Relaxed structures from a DFT study of these cases:
- the reaction C4H9S* + H* → BuSH at a full inhibitor layer of butanethiol (bound by BuSH + OH* → C4H9S* + H2O; 3.8 per nm²) on hydroxylated monoclinic HfO2(-111), with 2.3 terminal OH and 2.3 bridging OH per nm²
- the reaction C4H9S* → C4H8 + S* + H* at a full inhibitor layer of butanethiol (bound by BuSH + OH* → C4H9S* + H2O; 3.8 per nm²) on hydroxylated monoclinic HfO2(-111), with 2.3 terminal OH and 2.3 bridging OH per nm²

They can include metastable forms and reference structures, such as a clean host or a free molecule. Learned potentials proposed many of the starting structures, and made any amorphous part.

A slab (C20H52Hf36O73S5), relaxed in r2SCAN+rVV10 with the first 45 atoms held:
186
Lattice="11.8704 0 0 -4.9449 11.0328 0 0 0 32.5" pbc="T T F"
H 5.751 0.775 6.004
H 0.148 4.439 6
H 6.411 8.122 6.001
O 6.536 0.742 6.556
O 0.933 4.409 6.553
O 7.196 8.091 6.554
H 7.313 2.317 6.789
H 1.708 5.995 6.787
H -3.897 9.674 6.787
O 7.827 3.063 7.194
O 2.221 6.74 7.193
O -3.384 10.418 7.194
O 10.59 0.437 7.717
O 4.985 4.115 7.717
O -0.62 7.793 7.717
O 4.18 0.523 7.891
O -1.425 4.201 7.891
O 4.84 7.878 7.891
O 1.743 1.992 8.309
Hf 9.5 2.307 8.263
O 8.008 5.67 8.308
Hf 3.895 5.984 8.263
O 2.403 9.348 8.307
Hf -1.71 9.662 8.263
Hf 6.26 0.164 8.485
O 8.253 0.694 8.528
Hf 3.756 2.563 8.468
Hf 0.655 3.841 8.484
O 2.648 4.372 8.528
Hf -1.849 6.241 8.467
Hf 6.92 7.519 8.484
O -2.957 8.05 8.527
Hf 4.416 9.918 8.467
Hf 0.508 0.409 8.787
Hf 6.774 4.087 8.787
Hf 1.168 7.764 8.787
O 5.817 2.115 9.188
O 0.213 5.793 9.187
O 6.478 9.47 9.187
O -0.555 2.245 9.378
O 5.71 5.923 9.378
O 0.105 9.6 9.378
O 8.502 3.201 9.729
O 2.897 6.879 9.728
O -2.708 10.556 9.728
O 3.714 2.784 10.431
O -1.9 6.468 10.427
O 4.367 10.134 10.439
O 6.625 0.16 10.815
O 1.016 3.839 10.78
O 7.28 7.524 10.792
O 6.465 3.973 10.948
O 0.86 7.665 10.946
O 0.196 0.294 10.952
Hf 5.498 1.979 11.292
Hf -0.106 5.654 11.276
Hf 6.155 9.333 11.287
O -1.392 4.09 11.535
O 4.221 0.412 11.558
Hf -0.278 2.294 11.571
Hf 5.998 5.968 11.561
O 4.878 7.76 11.566
Hf 0.382 9.654 11.613
O 9.63 1.663 11.714
Hf 8.523 3.498 11.737
O 4.038 5.356 11.733
Hf 2.902 7.179 11.745
O -1.582 9.04 11.724
Hf -2.693 10.87 11.74
Hf 8.365 0.099 12.012
Hf 2.753 3.798 11.979
Hf -2.846 7.47 11.985
O 1.764 1.815 12.313
O 8.035 5.478 12.31
O 2.413 9.151 12.348
O 7.245 1.957 12.544
O 1.624 5.642 12.503
O -3.97 9.318 12.537
O -1.07 6.619 12.832
O 4.518 2.907 12.859
O 5.175 10.224 12.879
O -0.249 2.673 13.573
O 6.072 6.371 13.598
O 0.409 10.01 13.667
O 8.866 3.587 13.874
O 3.204 7.228 13.898
O -2.355 10.947 13.868
O 2.418 3.696 14.058
O -3.202 7.332 14.077
O 3.045 11.001 14.108
Hf 1.458 1.73 14.446
Hf 7.796 5.359 14.454
Hf 2.14 9.048 14.482
Hf 7.636 1.976 14.729
O 6.503 3.795 14.739
Hf -3.532 9.357 14.714
O 0.246 0.116 14.779
Hf 4.504 3.247 14.804
Hf 2.008 5.631 14.778
Hf -1.088 6.877 14.777
Hf 5.194 10.547 14.827
O 0.04 5.066 14.899
O 0.917 7.465 14.963
O 5.688 1.419 15.069
O 9.736 1.489 15.069
Hf 4.998 7.201 15.053
O 6.423 8.731 15.089
Hf -1.311 3.488 15.152
O -1.511 8.844 15.191
Hf -0.709 10.914 15.2
O 4.089 5.254 15.281
O 3.247 1.758 15.516
O 3.957 8.988 15.525
O -2.332 5.392 15.556
O 0.417 2.654 16.094
H 1.006 3.309 16.537
S 1.219 10.172 16.744
S 6.51 6.042 16.752
S 8.649 2.573 17.066
S -2.61 10.196 17.068
H 10.721 0.482 17.236
H -0.339 5.234 17.349
S 2.092 5.17 17.287
H 7.9 7.974 17.28
H 6.197 9.771 17.284
H 5.729 3.228 17.412
H 1.26 1.291 17.477
H -0.131 8.343 17.514
H 8.631 6.432 17.726
C 7.699 7.007 17.741
H 1.589 8.095 17.887
C 0.776 8.826 17.889
C 5.948 10.649 17.896
H 3.844 10.108 18.05
C 1.482 0.421 18.088
C 0.459 5.289 18.1
H 6.185 1.776 18.296
C 6.2 2.871 18.34
H 7.695 4.436 18.302
C 7.64 3.352 18.373
H 0.388 6.274 18.563
H 3.451 2.838 18.699
H 0.216 3.227 18.682
C 4.681 10.377 18.698
H 2.217 0.721 18.836
C -4.728 10.976 18.791
C 0.244 4.214 19.157
H -1.868 4.6 19.215
C 7.204 7.195 19.167
H 6.385 7.923 19.173
H -0.274 10.14 19.207
H 9.331 0.235 19.259
H 8.105 3.049 19.314
C 0.541 9.409 19.274
H 5.238 4.445 19.445
H 4.835 9.563 19.412
H -4.507 10.108 19.42
H -0.084 0.746 19.476
C 5.382 3.363 19.527
H 6.779 6.257 19.54
C 4.033 2.664 19.608
H 1.433 9.961 19.59
H 4.17 1.585 19.725
H -3.036 8.513 19.671
H 1.095 4.205 19.845
C -1.051 4.446 19.929
H -0.675 7.779 19.958
H -2.797 6.846 20.147
C 8.324 7.643 20.1
H 10.298 2.377 20.285
C 0.189 8.35 20.311
H 1.017 7.637 20.403
H 3.44 3.024 20.452
H 5.947 3.186 20.45
H -0.962 5.374 20.504
C -1.398 3.292 20.858
H 9.572 3.499 21.44
C 7.82 7.959 21.501
H 7.1 8.781 21.483
H -0.585 3.093 21.561
H -0.967 9.652 21.599
C -0.126 8.958 21.671
H 7.319 7.092 21.94
H 0.73 9.517 22.057
H -3.233 8.245 22.165
H -0.384 8.192 22.405

A slab (C16H42Hf36O73S4), relaxed in r2SCAN+rVV10 with the first 45 atoms held:
171
Lattice="11.8704 0 0 -4.9449 11.0328 0 0 0 32.5" pbc="T T F"
H 5.751 0.775 6.004
H 0.148 4.439 6
H 6.411 8.122 6.001
O 6.536 0.742 6.556
O 0.933 4.409 6.553
O 7.196 8.091 6.554
H 7.313 2.317 6.789
H 1.708 5.995 6.787
H -3.897 9.674 6.787
O 7.827 3.063 7.194
O 2.221 6.74 7.193
O -3.384 10.418 7.194
O 10.59 0.437 7.717
O 4.985 4.115 7.717
O -0.62 7.793 7.717
O 4.18 0.523 7.891
O -1.425 4.201 7.891
O 4.84 7.878 7.891
O 1.743 1.992 8.309
Hf 9.5 2.307 8.263
O 8.008 5.67 8.308
Hf 3.895 5.984 8.263
O 2.403 9.348 8.307
Hf -1.71 9.662 8.263
Hf 6.26 0.164 8.485
O 8.253 0.694 8.528
Hf 3.756 2.563 8.468
Hf 0.655 3.841 8.484
O 2.648 4.372 8.528
Hf -1.849 6.241 8.467
Hf 6.92 7.519 8.484
O -2.957 8.05 8.527
Hf 4.416 9.918 8.467
Hf 0.508 0.409 8.787
Hf 6.774 4.087 8.787
Hf 1.168 7.764 8.787
O 5.817 2.115 9.188
O 0.213 5.793 9.187
O 6.478 9.47 9.187
O -0.555 2.245 9.378
O 5.71 5.923 9.378
O 0.105 9.6 9.378
O 8.502 3.201 9.729
O 2.897 6.879 9.728
O -2.708 10.556 9.728
O 3.721 2.776 10.428
O -1.894 6.48 10.433
O 4.366 10.137 10.436
O 6.624 0.163 10.808
O 1.019 3.862 10.78
O 7.283 7.519 10.8
O 6.463 3.975 10.95
O 0.861 7.66 10.947
O 0.187 0.291 10.953
Hf 5.51 1.973 11.293
Hf -0.125 5.659 11.269
Hf 6.163 9.34 11.286
O -1.401 4.095 11.497
O 4.884 7.758 11.542
O 4.219 0.414 11.556
Hf -0.272 2.3 11.572
Hf 5.995 5.962 11.57
Hf 0.372 9.657 11.611
O 9.638 1.667 11.732
O 4.022 5.354 11.739
Hf 2.922 7.205 11.721
O -1.58 9.033 11.738
Hf 8.526 3.505 11.751
Hf -2.701 10.888 11.764
Hf 8.366 0.107 12.007
Hf 2.759 3.754 11.958
Hf -2.847 7.47 11.999
O 1.748 1.823 12.301
O 8.026 5.486 12.32
O 2.407 9.164 12.33
O 7.243 1.958 12.538
O 1.622 5.653 12.525
O -3.971 9.312 12.534
O 4.529 2.904 12.864
O -1.061 6.583 12.869
O 5.149 10.199 12.875
O -0.24 2.784 13.55
O 6.024 6.325 13.624
O 0.405 10.015 13.665
O 3.241 7.257 13.849
O 8.842 3.593 13.884
O -2.35 10.936 13.877
O 2.436 3.701 14.035
O -3.209 7.331 14.084
O 3.033 11.009 14.104
Hf 7.816 5.351 14.47
Hf 2.146 9.078 14.465
Hf 1.375 1.792 14.561
Hf 2.003 5.658 14.577
O 0.221 0.088 14.696
Hf 7.636 1.998 14.729
Hf -3.538 9.361 14.71
Hf 4.486 3.247 14.81
O 6.473 3.817 14.78
Hf -1.079 6.882 14.817
Hf 5.184 10.551 14.82
O 9.718 1.488 15.043
O 0.958 7.48 14.951
O 5.675 1.429 15.061
O 0.135 5.131 15.121
Hf 4.991 7.211 15.074
O 6.408 8.719 15.09
Hf -1.231 3.45 15.23
O -1.516 8.838 15.217
Hf -0.726 10.926 15.193
O 3.886 5.302 15.444
O 3.252 1.78 15.526
O 3.943 8.984 15.538
O -2.309 5.396 15.565
O 0.343 2.578 16.039
S 6.52 6.048 16.765
S 1.184 10.13 16.758
S 8.623 2.544 17.071
S -2.656 10.24 17.06
H 10.682 0.49 17.181
H 5.762 3.29 17.324
H 7.9 7.987 17.299
H -0.149 8.213 17.326
H 6.183 9.783 17.269
H 1.216 1.357 17.459
H 1.566 7.961 17.712
H 8.611 6.447 17.787
C 7.684 7.028 17.77
C 0.739 8.675 17.766
C 5.911 10.67 17.857
H 3.811 10.108 18.011
C 1.432 0.479 18.065
H 6.085 1.833 18.255
C 6.157 2.925 18.282
H 7.727 4.415 18.327
H 3.409 3.122 18.39
C 7.617 3.333 18.374
C 4.643 10.394 18.656
C 0.162 0.004 18.76
H 2.163 0.766 18.821
H 6.335 7.972 19.147
H 9.284 0.256 19.204
C 7.148 7.238 19.178
C 0.459 9.075 19.203
H -0.383 9.776 19.213
H 8.042 2.991 19.322
H 5.269 4.578 19.326
H -0.161 0.822 19.416
C 3.884 2.921 19.356
C 5.296 3.486 19.405
H 4.806 9.592 19.382
H -4.562 10.187 19.414
H 3.909 1.836 19.485
H 6.705 6.307 19.548
H -0.686 7.302 19.596
H 1.324 9.606 19.614
H -3.095 8.544 19.724
H 3.246 3.339 20.137
H 0.994 7.187 20.087
C 8.233 7.692 20.149
C 0.131 7.861 20.066
H -2.902 6.887 20.256
H 5.757 3.252 20.371
H 6.954 8.88 21.438
C 7.662 8.051 21.514
C -0.26 8.249 21.484
H -1.127 8.913 21.476
H 7.126 7.202 21.946
H 0.555 8.777 21.984
H -0.514 7.375 22.086
H -3.426 8.342 22.215

A slab (C16H44Hf36O73S5), relaxed in r2SCAN+rVV10 with the first 45 atoms held:
174
Lattice="11.8704 0 0 -4.9449 11.0328 0 0 0 32.5" pbc="T T F"
H 5.751 0.775 6.004
H 0.148 4.439 6
H 6.411 8.122 6.001
O 6.536 0.742 6.556
O 0.933 4.409 6.553
O 7.196 8.091 6.554
H 7.313 2.317 6.789
H 1.708 5.995 6.787
H -3.897 9.674 6.787
O 7.827 3.063 7.194
O 2.221 6.74 7.193
O -3.384 10.418 7.194
O 10.59 0.437 7.717
O 4.985 4.115 7.717
O -0.62 7.793 7.717
O 4.18 0.523 7.891
O -1.425 4.201 7.891
O 4.84 7.878 7.891
O 1.743 1.992 8.309
Hf 9.5 2.307 8.263
O 8.008 5.67 8.308
Hf 3.895 5.984 8.263
O 2.403 9.348 8.307
Hf -1.71 9.662 8.263
Hf 6.26 0.164 8.485
O 8.253 0.694 8.528
Hf 3.756 2.563 8.468
Hf 0.655 3.841 8.484
O 2.648 4.372 8.528
Hf -1.849 6.241 8.467
Hf 6.92 7.519 8.484
O -2.957 8.05 8.527
Hf 4.416 9.918 8.467
Hf 0.508 0.409 8.787
Hf 6.774 4.087 8.787
Hf 1.168 7.764 8.787
O 5.817 2.115 9.188
O 0.213 5.793 9.187
O 6.478 9.47 9.187
O -0.555 2.245 9.378
O 5.71 5.923 9.378
O 0.105 9.6 9.378
O 8.502 3.201 9.729
O 2.897 6.879 9.728
O -2.708 10.556 9.728
O 3.716 2.793 10.431
O -1.901 6.459 10.433
O 4.365 10.144 10.427
O 6.625 0.162 10.81
O 1.014 3.841 10.793
O 7.281 7.51 10.785
O 6.47 3.981 10.943
O 0.86 7.664 10.948
O 0.193 0.303 10.956
Hf 5.497 1.983 11.287
Hf -0.108 5.66 11.283
Hf 6.16 9.327 11.276
O 4.225 0.414 11.545
O 4.874 7.755 11.538
Hf -0.267 2.297 11.612
O -1.385 4.085 11.559
Hf 5.995 5.971 11.557
Hf 0.376 9.659 11.619
Hf 8.524 3.502 11.734
O 4.033 5.364 11.741
Hf 2.899 7.187 11.746
O -1.575 9.034 11.713
Hf -2.7 10.865 11.729
O 9.643 1.665 11.755
Hf 8.356 0.1 11.994
Hf 2.753 3.802 11.983
Hf -2.847 7.478 11.991
O 1.785 1.817 12.313
O 8.035 5.479 12.323
O 2.4 9.157 12.353
O 7.251 1.972 12.541
O 1.618 5.647 12.521
O -3.965 9.305 12.502
O 4.542 2.937 12.845
O 5.106 10.159 12.838
O -1.067 6.62 12.855
O -0.189 2.71 13.639
O 6.07 6.402 13.599
O 0.404 10.01 13.684
O -2.296 10.936 13.809
O 8.9 3.599 13.883
O 3.197 7.234 13.898
O 2.424 3.704 14.061
O -3.195 7.365 14.085
O 3.061 11.017 14.105
O 0.18 0.133 14.41
Hf 1.536 1.652 14.434
Hf 7.806 5.398 14.454
Hf 2.13 9.051 14.491
Hf 7.643 1.975 14.741
O 6.543 3.824 14.736
Hf -3.547 9.413 14.734
Hf 4.552 3.295 14.781
Hf 2.003 5.622 14.775
Hf -1.096 6.908 14.801
Hf 5.183 10.554 14.757
O 0.041 5.041 14.973
O 0.92 7.454 14.977
O 5.738 1.424 15.085
O 9.776 1.493 15.122
Hf -1.35 3.501 15.135
Hf 4.994 7.23 15.055
O 6.4 8.792 15.109
Hf -0.725 10.922 15.224
O 4.079 5.286 15.315
O -1.527 8.86 15.273
O 3.349 1.816 15.426
O 3.942 9.001 15.522
O -2.334 5.413 15.56
O 0.542 2.61 16.29
H 1.176 3.363 16.656
S 6.578 6.149 16.748
H 0.717 1.782 16.829
H 8.255 7.916 16.822
S 1.163 10.129 16.795
S -3.041 10.841 16.765
S 8.624 2.591 17.08
H 5.661 3.331 17.316
S 2.027 5.023 17.309
H -0.119 8.158 17.281
H -0.397 5.157 17.402
C 7.753 7.287 17.563
C 0.546 8.79 17.874
H 6.098 1.787 18.046
H 8.525 6.641 17.996
C 0.409 5.222 18.142
C 6.102 2.869 18.213
H 1.404 8.191 18.187
H 6.3 8.742 18.166
C 7.538 3.349 18.347
H 7.601 4.436 18.311
H 3.361 2.644 18.462
H 0.374 6.229 18.558
C 7.107 8.157 18.623
H -0.979 10.061 18.66
H 0.229 3.187 18.84
H 7.858 8.886 18.948
C -0.207 9.39 19.051
C 0.183 4.203 19.249
H -1.944 4.475 19.161
H 7.949 3.012 19.302
H -1.527 7.715 19.312
H 4.089 1.363 19.428
C 3.911 2.44 19.383
C 5.227 3.208 19.416
H 5.038 4.286 19.439
H 5.839 6.647 19.485
H 0.476 10.002 19.65
C 6.583 7.377 19.821
C -1.167 4.404 19.931
C -0.874 8.341 19.933
H 0.993 4.272 19.982
H 3.265 2.713 20.22
H 5.773 2.965 20.335
H 7.407 6.798 20.257
H 10.292 2.322 20.36
H -0.118 7.67 20.359
H -1.169 5.363 20.46
H 5.131 8.852 20.462
H -2.446 9.651 20.637
C 10.364 3.274 20.893
C 5.974 8.291 20.875
C -1.691 8.977 21.05
H 6.707 9.016 21.236
H 9.412 3.449 21.398
H -0.737 3.166 21.662
H 5.609 7.726 21.734
H -2.202 8.225 21.655
H -1.053 9.565 21.713
